Computed values

We ran PBEsol on HSE06 geometries on the (Ti_Hf + Hᵢ) complex in HfO₂ [Pca2₁, #29] (charge +2, spin 1/2, about C1 symmetry, nucleus: Hf with 7 O at 2.03 to 2.23 Å, 3.17 Å from the atom with the most spin) (remark: the electron may be partly the host's own) and found that its net unpaired spin inside the atomic Voronoi polyhedron is -0.004 electrons.